According to r2SCAN-D4//ωB97X-D3(BJ), the gas-phase dissociative electron attachment e⁻ + SnMe3(OAc) → SnMe3⁻ + OAc (remark: not checked against measurements) has a 0 K thermochemical threshold energy of 2.25 eV.
According to PBE0-D3(BJ)//ωB97X-D3(BJ), the gas-phase dissociative electron attachment e⁻ + ZnEt(NEt2) → ZnEt + NEt2⁻ (remark: not checked against measurements) has a 0 K thermochemical threshold energy of 2.27 eV.
At the B2GP-PLYP-D3(BJ)//ωB97X-D3(BJ) level, the gas-phase dissociative ionization e⁻ + ZnH(NMe2) → Zn(NMe2)⁺ + H + 2 e⁻ (remark: not checked against measurements) shows a 0 K thermochemical threshold energy of 10.64 eV.
At the B2GP-PLYP-D3(BJ)//ωB97X-D3(BJ) level, dissociative ionization of gaseous InH2(AsH3) into InH(AsH3) + H⁺ + 2 e⁻ by electron impact (remark: not checked against measurements) shows a 0 K thermochemical threshold energy of 14.99 eV.
According to PBE0-D3(BJ)//ωB97X-D3(BJ), the gas-phase dissociative electron attachment e⁻ + Rh(NH2)2 → Rh(NH2) + NH2⁻ (remark: not checked against measurements) has a 0 K thermochemical threshold energy of 2.29 eV.
At the PBE0-D3(BJ)//ωB97X-D3(BJ) level, dissociative ionization of gaseous InI3 into InI2 + I⁺ + 2 e⁻ by electron impact (remark: not checked against measurements) shows a 0 K thermochemical threshold energy of 12.90 eV.
At the ωB97M-V//ωB97X-D3(BJ) level, the gas-phase dissociative ionization e⁻ + AlMe2(SH) → AlMe2⁺ + SH + 2 e⁻ (remark: not checked against measurements) shows a 0 K thermochemical threshold energy of 10.28 eV.
At the r2SCAN-D4//ωB97X-D3(BJ) level, the gas-phase ion-pair formation e⁻ + GeClBr2 → GeBr2⁺ + Cl⁻ + e⁻ (remark: not checked against measurements) shows a 0 K thermochemical threshold energy of 8.15 eV.
At the ωB97M-V//ωB97X-D3(BJ) level, the Si(SH) + H⁻ channel of DEA to gaseous SiH(SH) (remark: not checked against measurements) shows a 0 K thermochemical threshold energy of 2.47 eV.
At the CCSD(T)//ωB97X-D3(BJ) level, the MnCl⁻ + O dissociation channel of electron attachment to an isolated MnOCl molecule (remark: not checked against measurements) shows a 0 K thermochemical threshold energy of 2.54 eV.
According to r2SCAN-D4//ωB97X-D3(BJ), the gas-phase dissociative electron attachment e⁻ + SiMe2(NCO) → SiMe(NCO)⁻ + CH3 (remark: not checked against measurements) has a 0 K thermochemical threshold energy of 1.48 eV.
At the PBE0-D3(BJ)//ωB97X-D3(BJ) level, the gas-phase dissociative ionization e⁻ + In(allyl)Me2 → InMe2 + allyl⁺ + 2 e⁻ (remark: not checked against measurements) shows a 0 K thermochemical threshold energy of 10.14 eV.
According to B2GP-PLYP-D3(BJ)//ωB97X-D3(BJ), dissociative electron capture by gaseous BH(OH2) to form atomic hydrogen and B(OH2)⁻ (a loose cluster of fragments) (remark: not checked against measurements; a structure keeps a stray imaginary mode; the neutral has a lower form) has a 0 K thermochemical threshold energy of -2.23 eV.
At the ωB97M-V//ωB97X-D3(BJ) level, Ni(CO)(OH2)⁻ formation from gaseous Ni(CO)2(OH2) by electron-induced dipolar dissociation with loss of CO⁺ (remark: not checked against measurements) shows a 0 K thermochemical threshold energy of 15.17 eV.
At the B2GP-PLYP-D3(BJ)//ωB97X-D3(BJ) level, the gas-phase dissociative ionization e⁻ + AlCpH → AlH + Cp⁺ + 2 e⁻ (remark: not checked against measurements) shows a 0 K thermochemical threshold energy of 10.34 eV.
According to PBE0-D3(BJ)//ωB97X-D3(BJ), the gas-phase dissociative ionization e⁻ + TiF3(OH) → TiF2(OH) + F⁺ + 2 e⁻ (remark: not checked against measurements) has a 0 K thermochemical threshold energy of 23.04 eV.
At the ωB97M-V//ωB97X-D3(BJ) level, the ReH3⁻ + H dissociation channel of electron attachment to an isolated ReH4 molecule (remark: not checked against measurements) shows a 0 K thermochemical threshold energy of 1.41 eV.
At the CCSD(T)//ωB97X-D3(BJ) level, the BBr⁻ + Br dissociation channel of electron attachment to an isolated BBr2 molecule (remark: not checked against measurements) shows a 0 K thermochemical threshold energy of 2.45 eV.
At the PBE0-D3(BJ)//ωB97X-D3(BJ) level, dissociative ionization of gaseous FeI2(CO)3 into FeI(CO)3 + I⁺ + 2 e⁻ by electron impact (remark: not checked against measurements; includes a large, rough spin-orbit shift; a ground state's spin is unsure) shows a 0 K thermochemical threshold energy of 11.96 eV.
At the ωB97M-V//ωB97X-D3(BJ) level, the electron-impact fragmentation of IrHCl gas into the cation IrCl⁺ and the atomic anion H⁻ (remark: not checked against measurements) shows a 0 K thermochemical threshold energy of 11.09 eV.
According to B2GP-PLYP-D3(BJ)//ωB97X-D3(BJ), the gas-phase dissociative ionization e⁻ + SiH2(CF3) → SiH(CF3) + H⁺ + 2 e⁻ (remark: not checked against measurements) has a 0 K thermochemical threshold energy of 16.41 eV.
According to ωB97M-V//ωB97X-D3(BJ), the gas-phase dissociative electron attachment e⁻ + Ti(NH2)2(NMe2) → Ti(NH2)2⁻ + NMe2 (remark: not checked against measurements) has a 0 K thermochemical threshold energy of 3.11 eV.
At the r2SCAN-D4//ωB97X-D3(BJ) level, dissociative electron capture by gaseous TiF4(NH3) to form atomic fluorine and TiF3(NH3)⁻ (a loose cluster of fragments) (remark: not checked against measurements; a ground state's spin is unsure) shows a 0 K thermochemical threshold energy of 5.67 eV.
At the r2SCAN-D4//ωB97X-D3(BJ) level, loss of neutral OH on electron ionization of gas-phase C(OH) to leave C⁺ and 2 free electrons (remark: not checked against measurements) shows a 0 K thermochemical threshold energy of 17.22 eV.